First-principles data

Formula  Space group  Case  Theory  Remark  Result
a single W adatom on Mo(110) with Pt in a quarter of its top layer  -  -  GGA-PBEsol  the same calculation in r2SCAN+rVV10 missed its lab check on metal adatoms; the added element's arrangement is assumed  adatom adsorption energy, E_ads = E(slab+atom) − E(slab) − E(atom) -7.568 eV
amorphous In-Zn-O with In:Zn = 5:1  -  O atom (bonded to 3 In and 1 Zn; 3.11 Å from the defect) at an O vacancy (charge 0; the missing O was bonded to 3 In; nearest metals In at 1.6 Å, In at 1.9 Å, In at 2.1 Å, In at 3.6 Å and In at 3.6 Å)  LAK on r²SCAN geometries  such values missed their lab check; a learned potential made the glass; the sign means little, as η is near 1  nuclear quadrupole coupling constant C_Q of ¹⁷O 2.22 MHz
P on Si's site with added H near the HfO2/SiO2/Si0.75Ge0.25(001) interface, with Si0.75Ge0.25 strained to Si  -  2.1 Å into Si0.75Ge0.25 from interface 1 (top (001) face of Si0.75Ge0.25, in contact with SiO2)  HSE  one site in one model; one charge is only metastable; includes a wider rearrangement of the stack; its depth differs with its charge; this method missed its lab check  Et − Ev (+2/+1), Si0.75Ge0.25 -0.27 eV; Et − Ev (+2/0), Si0.75Ge0.25 -0.53 eV; Et − Ev (+1/0), Si0.75Ge0.25 -0.79 eV
α-quartz SiO2  P3221  Hf on Si's site next to interstitial Cu, charge 0, spin 1/2, about C1 symmetry, nucleus: O with 1 Si at 1.59 Å and 1 Hf at 1.98 Å, 2.56 Å from the atom with the most spin  HSE  this charge is never the stable one  isotropic hyperfine interaction with the oxygen-17 nucleus -45.1 MHz; axial component of the ¹⁷O hyperfine tensor, (A∥ − A_iso)/2 -14.4 MHz; eQV_zz/h at the ¹⁷O nucleus -2.71 MHz; asymmetry of the EFG tensor 0.33; spin density integrated over the atom's Voronoi cell 0.103 electrons; local s-channel spin population (PAW-sphere projection) 0.005 electrons